Calculated properties

Calculations on interstitial H (charge +1; 1.9 Å into the Si from the interface; nearest its centre are H at 0.0 Å, Si at 1.6 Å and Si at 1.7 Å) in a stack of SiO2 on Si(001) (model 2) with PBEsol on HSE06 geometries (remark: atoms' shifts narrowly missed their lab check; one small model of the interface) yield an initial-state contribution to the defect-induced Si 2p binding-energy shift of an atom 3.8 Å from the defect's center of 0.37 eV, an initial-state contribution to the defect-induced Si 2p binding-energy shift of an atom 3.9 Å from the defect's center of 0.46 eV and an initial-state contribution to the defect-induced Si 2p binding-energy shift of an atom 4.2 Å from the defect's center of 0.42 eV.